First-principles data

| crystal | space group | theory | total magnetic moment per atom [μB/atom] |
|---|---|---|---|
| CuAg2Zn3 | P4/mmm | r2SCAN | 0.00 |
| CoSc3O6 | R-3 | r2SCAN | 0.00 |